DFT results

Crystal  System  Theory  Bader charge of Si (average) [e]  Bader charge of Hf (average) [e]  Bader charge of O (average) [e]
silicon-doped HfO₂ in the polar Pca2_1 phase, Si on 6.25% of cation sites  film orientation (001), -1% biaxial strain, Hf₃₀Si₂O₆₄ simulation cell, one quasi-random structure  r²SCAN+rVV10  3.30  2.73  -1.38